## half-Heusler MnCoSb (space group #216)
r2SCAN results
calculated band gap with spin-orbit coupling: 0.00 eV

## GaTeSe2 (space group #1)
r2SCAN+rVV10 results
nearest neighbours (Ga–Se): 2.32 Å
nearest neighbours (Te–Se): 2.58 Å

## NaCd2Cl5 (space group #63)
r2SCAN+rVV10 results
distance to the next valence band: 0.24 eV

## Y2Fe12P7 (space group #174)
r2SCAN results
nearest neighbours (Fe–P): 2.19 Å
nearest neighbours (Y–P): 2.84 Å